compound & symmetry & case & functional & remark & result \\
\hline
(11-20) Al2InP2As surface & P3m1 & film thickness 8.0 Å & PET-OMat-S (machine-learned potential) & - & surface energy γ 0.60 J m⁻² \\
CsICl2 & R-3m & (11-20) surface, 15.0 Å film & PET-MAD-S 1.6 (machine-learned potential) & - & surface energy γ 0.08 J m⁻² \\
CsGeBr2Cl & Cm & - & PET-OMat-S (machine-learned potential) & - & G_VRH 5.37 GPa; isotropic Young's modulus in the Voigt–Reuss–Hill (VRH) scheme 13.26 GPa; maximum zone-centre vibrational frequency of the computational cell 233.9 cm^-1; formation energy referenced to the R3m phases of CsGeCl3 and CsGeBr3 1.127 meV atom⁻¹; Poisson's ratio (Hill) 0.235; longitudinal sound velocity vl (polycrystalline) 2.081 km/s \\
(010) MoPAs surface & Cmc21 & film thickness 17.3 Å & DFT (PBE) & - & mean nearest-neighbor separation 2.385 Å; extent of the slab's atomic coordinates along the surface normal 16.36 Å; minimum nearest-neighbour distance 2.303 Å \\
CdSe2O5 & C2/c & - & DFT (PBEsol) & - & calculated smallest valence-to-conduction band gap at the same k-point 3.300 eV \\
(11-20) SnSiGe2 surface & R3m & H-terminated 4.1 Å slab & DFT (PBEsol) & - & E_vac − E_CBM 3.12 eV \\
SnGeSi10 & Cm & - & PET-OMAD-S (machine-learned potential) & - & G_VRH 44.08 GPa; isotropic Young's modulus in the Voigt–Reuss–Hill (VRH) scheme 111.8 GPa; maximum zone-centre vibrational frequency of the computational cell 495.6 cm^-1; formation energy referenced to the Imm2 phases of GeSi5 and SnSi5 4.534 meV atom⁻¹; Poisson's ratio (Hill) 0.268; theoretical Vickers hardness (Hv, empirical model) 6.657 GPa \\
Nb-W compound NbW & Cmme & (010)-oriented surface, film thickness 9.1 Å & MACE-MPA-0 (machine-learned potential) & - & surface energy γ 2.67 J m⁻² \\
M'-type dysprosium tantalate & - & - & r2SCAN meta-GGA & not the ground state & largest single-site spin moment (m_max) 4.919 μ_B \\
Sn2Si4C5Ge & P3m1 & neutral H interstitial (H_i), 36-atom cell, μi = μi(pure element) & vdW-DF-cx & doubtful: it includes the strain energy of another functional's geometry & E_f 0.39 eV \\
In2S3 & R-3c & (0001) surface, 5.9 Å film & PET-OMAD-S+D3(BJ) (machine-learned potential) & - & surface energy γ 0.60 J m⁻² \\
CuSnO2 & P4mm & sheet, 1 layer & SevenNet-l3i5 (machine-learned potential) & doubtful: it includes the strain energy of another functional's geometry & heat of formation -0.83 eV/atom \\
(11-20) Ge2SiC surface & P3m1 & film thickness 3.6 Å & DFT (PBE) & - & mean nearest-neighbor separation 1.998 Å; extent of the slab's atomic coordinates along the surface normal 2.811 Å; minimum nearest-neighbour distance 1.867 Å \\
(100) Pb3SSe2 surface & Immm & film thickness 8.5 Å & DFT (PBEsol) & - & E_vac − E_CBM 3.56 eV \\
In10AlGaTe12 (indium aluminum gallium telluride) & - & two-dimensional (2D) nanosheet & AM05 & doubtful & E_vac − E_CBM 3.74 eV \\
Ti2N2O & Cmc21 & - & DFT (PBEsol) & - & electron effective mass m* 0.91 m_e \\